Simulation summary

hydroxylated α-Al$_2$O$_3$(0001) (15.3 bridging OH/nm²), N atom (bonded to 3 C and Al) of intact adsorbed AlH3(NEtMe2), coverage 0.73 × 10¹⁴ cm⁻²; r²SCAN ΔSCF on r²SCAN+rVV10 geometries (remark: its lab check passed, but had no case like this); core-level N 1s binding energy (from the vacuum level of the adsorbate-free surface, calibrated to one measured line): 404.71 eV